First-principles data

| Formula | Symmetry | Case | Theory | Remark | Result | observed |
|---|---|---|---|---|---|---|
| orthorhombic MnFe3PtPd | Pmm2, no. 25 | - | PBEsol | doubtful | density of states within about 0.2 eV of the Fermi level 0.868 states/eV per atom; spin polarisation near the Fermi level -20.16 %; largest spin moment on one atom 2.758 μB; magnetocrystalline anisotropy (positive for an easy axis) -0.065 meV/atom; magnetocrystalline anisotropy per volume (positive for an easy axis) -0.837 MJ/m³; orbital moment of the most magnetic element 0.064 μB | - |
| monoclinic TiPtTe4 | P2/m, no. 10 | - | rev-vdW-DF2 | - | energy of formation -0.45 eV per atom | - |
| rhombohedral Ca4NiO6 | R-3c, no. 167 | - | PBEsol | doubtful | hole mass (harmonic mean over directions) 2.817 m_e | - |
| GaSc3N3As | P3m1 | - | HSE06 | doubtful: it includes the strain energy of another functional's geometry | energy of formation -1.12 eV per atom | - |
| monoclinic Mg2Mn2S3Se | Cm, no. 8 | +2% strain applied along the [001] axis | PBEsol+DMFT | - | largest lasting moment of a d shell in the paramagnet 4.804 μB; largest instantaneous moment of a d shell 4.824 μB | - |
| Cr3Si-type Ti3Pt | - | - | optB88-vdW | - | density of states within about 0.2 eV of the Fermi level 1.303 states/eV per atom | - |
| Ti2Ir3CuSi4 | P-4m2 | - | PET-OMat-S (machine-learned potential) | - | elastic constant C44 33.98 GPa; Poisson's ratio (Hill average) 0.399 | - |
| tetragonal hafnium oxide | P4_2/nmc, no. 137 | under uniaxial strain of +1.6% in the [110] direction, other dimensions fixed | GLLB-SC | - | theoretical band gap 7.73 eV | unstrained HfO2 (phase not stated): band gap 5.8 eV |
| monoclinic C6N6Se3 | P2_1/m, no. 11 | - | HSE06+D3(BJ) | - | theoretical smallest direct gap 1.127 eV; hole mass (harmonic mean over directions) 0.724 m_e | - |
| Ti6NbAl5 | Cmmm | - | HSE06 | - | density of states within about 0.4 eV of the Fermi level 0.534 states/eV per atom | - |
| cubic Ni7Cd | Fm-3m, no. 225 | - | r2SCAN | doubtful | bulk modulus 187 GPa | - |
| tetragonal UCuAs2 | P4/nmm, no. 129 | - | PET-OMat-S (machine-learned potential) | - | volume 18.8 Å³ per atom | - |
| monoclinic silver chromium thiophosphate | P2/c, no. 13 | +1.2% strain applied along the [001] axis | HSE06 | not the ground state | largest spin moment on one atom 2.907 μB | - |
| WIr8 | I4/mmm | - | GFN1-xTB (tight binding) | - | volume 15.4 Å³ per atom | - |
| rhombohedral CoAgSb6 | R-3, no. 148 | - | PBEsol | - | lowest optical phonon at the zone centre (negative if imaginary) 40.98 cm⁻¹ | - |
| monoclinic gold(III) chloride | P2_1/c, no. 14 | under biaxial strain of +3% in the (001) plane, other dimensions fixed | r2SCAN+D3(BJ) | doubtful | hole mass (harmonic mean over directions) 2.622 m_e | - |
| WMo2 | P-1 | at 10 GPa | optPBE-vdW | - | density of states within about 0.2 eV of the Fermi level 0.588 states/eV per atom | - |
| hexagonal SrCd3Al2 | P6/mmm, no. 191 | with the lattice vectors of SrAg3Al2 | r2SCAN | - | mean distance to the nearest neighbour 2.816 Å; mean distance from the Cd site to its 8 nearest neighbours 2.803 Å | - |
| tetragonal Pd9InSn2 | P4/mmm, no. 123 | - | PET-OMat-S (machine-learned potential) | - | bulk modulus 143 GPa | - |
| tetragonal CaPbTe2 | P4/mmm, no. 123 | - | PBEsol | - | mean electron mass 0.12 electron masses | - |
| monoclinic Zn3Hg5S8 | Pm, no. 6 | - | mBJ | - | mean electron mass 0.18 electron masses | - |
| monoclinic Cu2SiSe3 | Cm, no. 8 | ordered Cm structure | r2SCAN | - | volume 20.9 Å³ per atom | - |
| monoclinic TaTi2S2Se4 | Cm, no. 8 | biaxial ε∥ = -0.5%, (001) plane | r2SCAN+D3(BJ) | - | longest distance from Ta to its first shell of neighbours 2.587 Å; strain normal to the (001) plane 0.240 % | - |
| tetragonal InGaPSb | P-4m2, no. 115 | - | PBE0 | - | theoretical band gap 1.03 eV | - |
| triclinic C16H11IO | P1, no. 1 | - | LDA | doubtful | mean electron mass 5.16 electron masses | - |
| orthorhombic Ta5Al | Cmmm, no. 65 | - | r2SCAN-L | - | density of states within about 0.2 eV of the Fermi level 0.992 states/eV per atom | - |
| tetragonal Pb4SSe2Te | I-42m, no. 121 | - | LDA | doubtful: the gap is so narrow that the bands may be inverted | mean electron mass 0.44 electron masses | - |
| tetragonal MnPd | P4/mmm, no. 123 | - | rMS-RPBEl | - | net moment 0.00 μB per atom | - |
| V3Cr3RhGa | R3 | - | PET-OMat-S (machine-learned potential) | - | volume 12.9 Å³ per atom | - |
| hexagonal Sc3GeN2 | P6_3/mmc, no. 194 | - | AM05 | doubtful: it includes the strain energy of another functional's geometry | energy of formation -1.78 eV per atom | - |
| hexagonal Y3RuSn3Ge2 | P-62m, no. 189 | - | HSE06 | - | volume 22.2 Å³ per atom | - |
| orthorhombic VMnCoPt | Pmmm, no. 47 | - | PET-OMat-S (machine-learned potential) | - | volume 12.4 Å³ per atom | - |